Computed values

1. C2GaInMn6 [Fm-3m], uniaxial strain ε = -1% along [001]: DFT (PBEsol) net moment 0.80 μB/atom
2. CoLuOP [P4/nmm], +0.75% isotropic strain within the (001) plane: r2SCAN+rVV10 net moment 0.13 μB/atom
3. Cs2CoF6 (cesium hexafluorocobaltate(IV)) [Fm-3m]: HSE06 hybrid DFT (remark: doubtful: the run may have ended in a false, metastable or unconverged electronic or spin state) net moment 0.56 μB/atom
4. CoCu5 [Cmmm]: WC net moment 0.21 μB/atom
5. S3TeTiW [P3m1]: r2SCAN+D3(BJ) net moment 0.02 μB/atom
6. MnNiO2 [Cmmm], external pressure of 8 GPa: DFT (PBEsol) net moment 1.08 μB/atom
7. Au2MgMnN2Pt4 [I4/mmm]: DFT-LDA (remark: not the ground state) net moment 0.35 μB/atom
8. CoNZn3 [P4/mmm], uniaxial strain ε = +2% along [001]: r2SCAN meta-GGA net moment 0.18 μB/atom
9. Cr3Ga [Fm-3m]: HSE06 hybrid DFT net moment 0.79 μB/atom
10. Li3O4Rh [Cmmm]: LAK (remark: not the ground state) net moment 0.25 μB/atom
11. CsNaMoCl6 [P312], +2.4% biaxial strain in the (0001) plane: AM05 net moment 0.22 μB/atom
12. FeGa2S4 [P-42m]: HSE06 hybrid DFT (remark: not the ground state) net moment 0.57 μB/atom
13. FeMn2Sn3 [Cmmm]: optB86b-vdW+SOC net moment 0.95 μB/atom
14. Sc2CoIn [P4/mmm], -1.5% biaxial strain in the (100) plane, other dimensions held: v2-sregTM net moment 0.22 μB/atom
15. AuHfMnRh [F-43m], lattice parameters set to HfMnRuRh values: DFT (PBEsol) net moment 1.03 μB/atom
16. Co2Si (dicobalt silicide) [Fm-3m]: MS-B86bl (remark: doubtful) net moment 0.00 μB/atom
17. NiF3 (nickel trifluoride) [Pm-3m]: MS1 net moment 0.25 μB/atom
18. CrF3 (chromium(III) fluoride) [R-3c]: r2SCAN meta-GGA net moment 0.75 μB/atom
19. Heusler Co2MnSi [Fm-3m], +3% isotropic strain within the (110) plane: v2-sregTM net moment 1.25 μB/atom; vs experimental value: unstrained Co2MnSi (L2_1, Fm-3m): saturation moment per atom 1.2 μB
20. tetragonal molybdenum dioxide, applied [110]–[001] shear of +2.4%: r2SCAN meta-GGA net moment 0.67 μB/atom
21. η-manganese(II) nitride, uniaxial strain ε = -2.4% along [001]: r2SCAN+rVV10 net moment 0.00 μB/atom
22. hcp Co [P63/mmc], +1% uniaxial strain along [1-100]: DFT (PBEsol) net moment 1.58 μB/atom; vs experimental value: unstrained Co (P63/mmc): saturation moment per atom 1.7 μB (0 K)
23. S2Se2SnV [P-3m1], lattice parameters set to NbSnS2Se2 values: r2SCAN+rVV10 net moment 0.17 μB/atom
24. AlCa4Co3O10 [Cm]: HSEsol net moment 0.44 μB/atom